| Compound | Case | Theory | Remark | Result |
|---|---|---|---|---|
| fcc Ir Σ3(112)[1-10] symmetrical tilt grain boundary with H solute | one solute atom per 0.72 nm² | r²SCAN | not checked against measurements | free-surface segregation energy from an interstitial site in bulk Ir (negative if bound) (solute at its most stable site on either fracture surface) -1.91 eV |
| B at the coincidence interface of Ir(111) with β-Si3N4(0001) | one solute atom per 1.60 nm², matched at 25:3 surface cells, rotated by 30°, Si3N4 strained by 3.2% and 3.2% | r²SCAN | not checked against measurements; an idealized interface, with no sites tried inside the Si3N4; the fracture surfaces are metastable; may not be fully relaxed; includes a transfer of charge that parted faces wouldn't have | free-surface segregation energy from an interstitial site in bulk Ir (negative if bound) (solute on the Si3N4 fracture surface) -1.17 eV |
| C at the Ir(111)/TiN(001) coincidence interface | one solute atom per 1.02 nm², matched at 16:11 surface cells, rotated by 4.3°, TiN strained by 3.6% and 0.3% | r²SCAN | not checked against measurements; an idealized interface, with no sites tried inside the TiN | free-surface segregation energy from an interstitial site in bulk Ir (negative if bound) (solute on the TiN fracture surface) -0.47 eV |